Computed values

1. Ta3W2Mo (space group P3m1): PET-OMat-S (machine-learned potential) (remark: without LO-TO splitting) highest phonon wavenumber at q = 0 (without LO–TO splitting) 220 1/cm
2. (100)-oriented LuCuO3 surface (space group Pnma), thickness t = 6.1 Å: r²SCAN surface energy γ 1.20 J m⁻²
3. Ta4Nb2TiC7 (space group Cm), V_{C}× (site 7 of 7), periodic cell with 42 atoms: optB88-vdW DOS within ~0.4 eV of E_F 0.353 states/eV per atom
4. CaRuP, (100)-oriented slab, around 12 Å in thickness, indices relative to the ordered structure's axes, outermost Ca exchanged for Mg: r²SCAN DOS within ~0.2 eV of E_F 0.629 states/eV per atom
5. (100)-oriented ZrTi2In5 surface (space group I4/mmm), thickness t = 4.3 Å: GGA-PBEsol surface energy γ 1.34 J m⁻²
6. (11-20)-oriented SrGaSiH surface (space group P3m1), thickness t = 6.2 Å: r²SCAN (remark: doubtful) minimum distance between any two atoms 1.621 Å
7. Pd2Ni2SnGe (space group P-1): GGA-PBEsol atomic volume 14.5 A^3/atom
8. Zr2PdNi2, (100)-oriented slab, around 10 Å in thickness, indices relative to the ordered structure's axes, outermost Ni exchanged for Au: GGA-PBEsol DOS within ~0.2 eV of E_F 0.770 states/eV per atom
9. Ba2Cu4AsSb3 (space group C222), Cd substituting for Sb (4-fold site), 1 in 9: GGA-PBEsol substitution energy E_sub 0.69 eV
10. (11-20)-oriented NiAgCu5 surface (space group R3m), thickness t = 5.2 Å: GGA-PBEsol magnetic moment per atom 0.05 μB per atom
11. (100)-oriented VCoPtPd surface (space group I-4m2), thickness t = 9.3 Å: GGA-PBEsol (remark: doubtful) magnetic moment per atom 0.06 μB per atom
12. Ti4CrAlC2 (space group P-6m2): LDA+SOC DOS within ~0.4 eV of E_F 0.689 states/eV per atom, maximum local spin moment 2.251 μ_B, max. abs. orbital moment on a single atom 0.027 μ_B
13. HfVS2Se2 (space group Pm), isolated sheet, 1 monolayer: r²SCAN+D3(BJ) (remark: doubtful) work function φ 5.97 eV
14. (010)-oriented VAu surface (space group P21/m), thickness t = 5.5 Å: MACE-MPA-0 (machine-learned potential) (remark: doubtful) surface energy γ 1.09 J m⁻²
15. Ca2VIr3 (space group P63/mmc): r²SCAN+SOC DOS within ~0.4 eV of E_F 0.718 states/eV per atom
16. Zr2Si (space group I4/mcm), Cr_{Zr}, 6.25% Cr-doped: r²SCAN length of lattice vector a 6.581 Å, unit-cell edge length c 5.291 Å, ⟨d⟩ from the doped site to its 15 NNs 3.180 Å, relative change in mean atomic volume -1.556 %
17. (11-20)-oriented Mn2IrN surface (space group P-6m2), thickness t = 4.0 Å: HSE magnetic moment per atom 2.14 μB per atom
18. CuZn15 (space group P-6m2), neutral Zn vacancy (site 3 of 5), 48-atom cell, Zn-rich: r²SCAN formation energy E_f 0.12 eV
19. Sr5Ge3 (space group I4/mcm), In_{Ge} (8-fold site), 1/12 substitution: GGA-PBEsol (remark: doubtful: it relaxed to a cell whose proportions differ from the given one's by over 8%) DOS within ~0.4 eV of E_F 0.620 states/eV per atom
20. Sn5Ge4Si3 (space group Pm), V_{Ge}× (next to 2 Si and 2 Sn), 24-atom supercell, elemental reference states: PET-OMat-S (machine-learned potential) formation energy E_f 1.30 eV
21. TiNbSb (space group I4mm): GGA-PBEsol atomic volume 18.0 A^3/atom
22. Ti4V2C3N3 (space group P4mm), Va_{V}× (next to 5 C and 1 N), periodic cell with 48 atoms: HSE DOS within ~0.4 eV of E_F 0.284 states/eV per atom
23. TiTa3NbC4 (space group Cm): GGA-PBEsol DOS within ~0.4 eV of E_F 0.413 states/eV per atom, mixing enthalpy with respect to I4/m TiNb4C4 and I4/m TiTa4C4 -1.657 meV/atom
24. AgInHfS4 (space group Imma), Pb_{In}, 1/4 substitution: GGA-PBEsol substitution energy E_sub 1.00 eV